At the rev-vdW-DF2 level, the surface step Rh(CH3C(O)CHC(CH2)O)(C2H4)2* → Rh(C2H4)2* + CH3C(O)CHC(CH2)O* on the Rh(211) surface shows a Rh-O bond length in the transition state (breaking bond) of 3.17 Å, an abs(ν_imag) at the TS, rigid slab of 46 1/cm, a transition-state net Bader charge of the adsorbate of -0.80 e and an E_ZPE(TS) − E_ZPE(IS) of -0.02 eV. According to rev-vdW-DF2, the reaction Rh(acac)2* + H* → Rh(acac)* + Hacac* on Si-terminated MnP-type RhSi(011) (axes b < a < c) (Hacac: acetylacetone (enol), acac: acetylacetonate) has a Rh-O bond length in the transition state (breaking bond) of 2.99 Å, a TS O···H distance (bond formation) of 1.28 Å, an abs(ν_imag) at the TS, rigid slab of 911 1/cm, a transition-state net Bader charge of the adsorbate of -1.75 e and an E_ZPE(TS) − E_ZPE(IS) of -0.12 eV. At the rev-vdW-DF2 level, the reaction Rh(acac)2* → Rh(acac)* + acac* on Al/Rh-terminated RhAl(110) (acac: acetylacetonate) (remark: the barrier may be far too high, as the path may not begin at the reactant's lowest pose) shows a Rh-O bond length in the transition state (breaking bond) of 2.70 Å, an abs(ν_imag) at the TS, rigid slab of 59 1/cm, a transition-state net Bader charge of the adsorbate of -1.72 e and an E_ZPE(TS) − E_ZPE(IS) of 0.03 eV.